DFT results

[optB88-vdW//rev-vdW-DF2] reaction Ru(cymene)* + O* → Ru* + cyclo[C(CH(CH3)2)CH(O)CHC(CH3)CHCH]* on Ru(0001), cymene: p-cymene (remark: this method puts whole depositions too far uphill): surface reaction energy ΔE, each adsorbate in its own cell = 1.34 eV
[r²SCAN+rVV10] 2×1-reconstructed Si(100) with both atoms of each dimer terminated by one H apiece, reaction [C4H10O3P]* + Ru(tmm)(CO)3 → [C4H10O3P]Ru(tmm)(CO)2* + CO (Ru(tmm)(CO)3 = tricarbonyl(trimethylenemethane)ruthenium) at a full inhibitor layer of butylphosphonic acid (bound by BuPO3H2 + H* → PC4H10O3* + H2; 5.1 per nm²), less one molecule per cell,, 1.18 nm² periodic slab model (remark: not checked against measurements): ΔEr for forming the adsorbed products from the non-interacting reactants = 1.74 eV, overall energy change of reaction from isolated reactants to isolated products = 1.42 eV
[optB88-vdW//rev-vdW-DF2] CHCCCHCHC* → CCHCHC* + CHC* on Ir(211) (remark: not checked against measurements): surface reaction energy ΔE, each adsorbate in its own cell = -0.30 eV
[HSE06-D3(BJ)//r²SCAN+rVV10] model SiOCH: methylated a-SiO2, 2.8 Si-CH3 nm⁻², 1.4 OH nm⁻², reaction O-H* + Ge2H6 → O-GeH3* + GeH4, 1.45 nm² periodic slab model (remark: not checked against measurements; one patch of a glass that a learned potential made; the slab may have a lower form): ΔEr for forming the adsorbed products from the non-interacting reactants = -0.50 eV, overall energy change of reaction from isolated reactants to isolated products = -0.07 eV, E_des of the gaseous product = 0.43 eV